Calculated properties

Q: What does DFT (r2SCAN) give for Na2SrSe2 [P-3m1] (remark: without LO-TO splitting)?
A: The top zone-centre optical mode is 194 cm⁻¹.

Q: What does PBEsol+DMFT give for SrFe2S6 [P-31m]?
A: The highest long-lived on-site d-electron moment in the paramagnetic (PM) phase is 0.326 μB, the largest unscreened (instantaneous) d-shell local moment is 1.726 μB and the m*/m_band is 1.269.